Computed values

Formula & Symmetry & Case & Functional & Remark & Result \\
\hline
Sr$_{2}$SbI & P6$_{3}$/mmc & - & DFT-HSE06 & - & calculated E$_{g}$^dir 2.03 eV \\
Tm$_{8}$Rh$_{3}$Ir$_{5}$ & Pm$\bar{3}$m & - & DFT-r2SCAN & 4f moments left out & magnetic moment 0.0 μ_B/atom \\
Ca$_{2}$P$_{2}$S$_{6}$ & P2$_{1}$/c & - & DFT-r2SCAN & - & compression modulus 37 GPa \\
LiVOF & P4/mmm & transition: Néel & PBE+U linear response, mean field & - & mean-field Néel temperature T_N from linear-response theory 407 K \\
Li$_{2}$SrSiO$_{4}$ (lithium strontium orthosilicate) & I$\bar{4}$2m & - & DFT-PBE & - & density 3.51 g/cm³; formation energy with respect to competing phases 10 meV per atom; cohesive energy per atom 5.40 eV atom⁻¹ \\
Cs$_{2}$TlSbCl$_{6}$ & Fm$\bar{3}$m & - & DFT-HSE06 & - & calculated energy gap 1.8 eV \\
TlAu3Se2 & P-3m1 & - & DFT-HSE06 & - & calculated E$_{g}$^dir 1.66 eV \\
TcI$_{2}$Cl$_{2}$ & P2/c & - & r²SCAN+rVV10 & - & formation energy from the elements -0.6 eV atom⁻¹ \\
CrB-type YbSi & Cmcm & - & DFT-r2SCAN & - & compression modulus 68 GPa \\
Y3Ni2Ge3Si & I41md & - & DFT-r2SCAN & - & formation energy from the elements -0.8 eV atom⁻¹ \\
Fe$_{6}$SiP$_{2}$ & P$\bar{6}$2m & - & DFT-r2SCAN & - & density 6.88 g/cm³; formation energy with respect to competing phases 56 meV per atom; cohesive energy per atom 4.62 eV atom⁻¹; density of states at the Fermi level 0.64 per eV per atom \\
Ba6N3I2Cl & P-3m1 & - & DFT-r2SCAN & - & formation energy from the elements -1.4 eV atom⁻¹ \\
SbAsO$_{4}$ & P2$_{1}$/m & - & DFT-PBE & - & density 4.30 g/cm³; formation energy with respect to competing phases -9 meV per atom; cohesive energy per atom 4.27 eV atom⁻¹ \\
glaserite-type Cs$_{1.5}$Na$_{0.5}$MoO$_{4}$ & - & - & DFT-r2SCAN & - & density 4.30 g/cm³; formation energy with respect to competing phases 4 meV per atom; cohesive energy per atom 4.92 eV atom⁻¹ \\
RbPaF6 & Fm-3m & - & DFT-r2SCAN & - & formation energy from the elements -3.8 eV atom⁻¹ \\
V$_{2}$GaN MAX phase & - & - & DFT-r2SCAN & - & V/N 12 A^3/atom \\